Q: What does HSE06 give for C11H18CdO10(100) in No. 2 (O (out of H2O) termination above H (out of CH2), H (out of HO), CO2 (out of CHO2), H (out of CHO2), O (out of HO), CH (out of CH2), 2 H (out of H2O) and 2 C, from the bulk band edges)?
A: The ionization potential (IP) is 6.54 eV.

Task: estimate the r2SCAN result for a neutral Y vacancy in Y3Ru4Si12 in Cmce (site 4a at 0 0 0, Y-rich).
Answer: formation energy before relaxation 3.93 eV and total magnetic moment change ΔM 0.0 μ_B

Q: What does r2SCAN+U+rVV10 give for the (110) surface of FeCl2·2H2O in C2/m (ending in H over ClO)?
A: The azimuthally averaged tensile surface stress is 0.3 N/m.

Task: estimate the HSE06 result for PtNd2BaO5(101) in No. 127 (Nd termination above 2 O, from the bulk band edges) (remark: 4f levels left out).
Answer: electron affinity (EA) 1.01 eV

Q: What does r2SCAN with HSE06 band edges give for F_S in Be2MgS3 in No. 9 (4a position (0.35, 0.4, 0.09), optimal growth conditions for forming this defect)?
A: The formation energy with the Fermi level at midgap is 0.82 eV.

Q: What does r2SCAN give for the (100) surface of half-Heusler MnPtSn in F-43m (ending in half a plane of Pt over MnSn)?
A: The on-site magnetic moment μ of the outermost Mn atoms is 4.12 μ_B.

Q: What does HSE06 give for a Mg_Hf-Mg_Hf pair in m-hafnium(IV) oxide (remark: Mg_Hf–Mg_Hf(-4) may not be converged; shallow levels aren't counted)?
A: The most negative thermodynamically stable charge state is -4 e.

Q: What does r2SCAN give for molybdic anhydride(110) in No. 33 (2 O termination above Mo2O3)?
A: The unoccupied surface-state depth (E_c − E_ss) is 0.40 eV and the azimuthally averaged tensile surface stress is 1.0 N/m.

Task: estimate the r2SCAN result for columbite-type zinc metavanadate(110) (O termination above O and V, from the bulk band edges).
Answer: electron affinity (EA) 6.35 eV

Q: What does r2SCAN with HSE06 band edges give for Va_F in rutile magnesium difluoride (growth conditions giving the lowest defect formation energy)?
A: The defect formation energy of the +1 charge state for E_F at the valence band edge is -5.43 eV, the defect formation energy of the 0 charge state for E_F at the valence band edge is 1.54 eV and the defect formation energy of the -1 charge state for E_F at the valence band edge is 9.84 eV.

Q: What does r2SCAN+rVV10 with HSE06 band edges give for Sn_In in ordered CuIn0.5Al0.5Te2 in No. 82?
A: The transition level ε(+1/0) measured from the VBM is 0.80 eV, the transition level ε(+1/0) measured down from the CBM is 0.75 eV, the transition level ε(0/−1) measured from the VBM is 1.17 eV and the transition level ε(0/−1) measured down from the CBM is 0.38 eV.

Task: estimate the r2SCAN with HSE06 band edges result for Li_Zn in PdZnF6 in No. 148 (remark: further charges may be stable).
Answer: emission linewidth at 300 K for electron capture by the 0 charge state 0.49 eV

Task: estimate the r2SCAN+rVV10 result for WO9S2(110) in No. 14 (2 O (out of 3 O) termination above O, O (out of 3 O) and OS).
Answer: surface energy per unit area 0.26 J/m²

Q: What does r2SCAN+rVV10 give for Sn2BeMgAs4(001) in No. 82 (half a plane of As termination above MgSn, from the bulk band edges)?
A: The electron affinity (EA) is 4.31 eV.

Q: What does r2SCAN+rVV10 with HSE06 band edges give for Va_S in AuPS4 in No. 2 (Wyckoff position 2i (0.19, 0.77, 0.48), at the chemical potential limit that most favours the defect) (remark: From another starting structure this defect rearranged the whole cell, so a lower form exists, its energies are upper limits, and its levels may be wrong)?
A: The defect formation energy of the 0 charge state for E_F at the valence band edge is 1.41 eV, the defect formation energy of the -1 charge state for E_F at the valence band edge is 3.20 eV and the defect formation energy of the -2 charge state for E_F at the valence band edge is 5.38 eV.

Q: What does r2SCAN+U give for a random alloy of Sr1.5Ba0.5Ti6O13 in C2/m?
A: The formation enthalpy is -3.33 eV per atom.

Q: What does r2SCAN with HSE06 band edges give for Nd_Hf in hafnium(IV) silicate in No. 141 (remark: further charges may be stable; 4f levels left out)?
A: The transition level ε(0/−1) measured from the VBM is 0.83 eV and the transition level ε(0/−1) measured down from the CBM is 6.42 eV.

Task: estimate the r2SCAN result for H_i migration in tetragonal tin(II) oxide (1+ charge state).
Answer: migration energy for two-dimensional diffusion in the (0 0 1) plane 0.40 eV and upper limit on E_mig for 3D diffusion 0.84 eV

Q: What does r2SCAN+U give for Fe2Na4O5(10-2) in No. 14 (O termination above Na2FeO)?
A: The surface energy per unit area is 1.04 J/m².

Q: What does HSE06 give for interstitial P in MgSiP2 in Pna21 (remark: further charges may be stable)?
A: The transition level ε(+3/+1) measured from the VBM is 0.42 eV, the transition level ε(+3/+1) measured down from the CBM is 2.12 eV, the transition level ε(+1/0) measured from the VBM is 1.07 eV, the transition level ε(+1/0) measured down from the CBM is 1.48 eV, the transition level ε(0/−1) measured from the VBM is 1.15 eV and the transition level ε(0/−1) measured down from the CBM is 1.39 eV.

Task: estimate the r2SCAN result for Ag3Ca5(110) in No. 140 (half a plane of Ca2Ag2 termination above 2 Ca).
Answer: azimuthally averaged tensile surface stress 0.5 N/m

Task: estimate the r2SCAN with HSE06 band edges result for Hg_Cd in ordered Hg0.5Cd0.5O in No. 12 (at the chemical potentials of the host's decomposition phases) (remark: The perfect crystal gains by a distortion that a defect or a carrier set off in another calculation, so it is probably unstable at 0 K, and these numbers are for the undistorted form).
Answer: formation energy with the Fermi level at midgap 0.63 eV

Task: estimate the r2SCAN with HSE06 band edges result for interstitial Ga in Ga2S3 in Imm2.
Answer: transition level ε(+3/+1) measured from the VBM 1.08 eV, transition level ε(+3/+1) measured down from the CBM 1.50 eV, transition level ε(+1/−1) measured from the VBM 1.95 eV, transition level ε(+1/−1) measured down from the CBM 0.64 eV, transition level ε(−1/−3) measured from the VBM 2.43 eV and transition level ε(−1/−3) measured down from the CBM 0.15 eV

Q: What does HSE06 give for Ta3YN6(10-1) in No. 11 (N termination above Ta, from the bulk band edges)?
A: The ionization potential (IP) is 5.51 eV.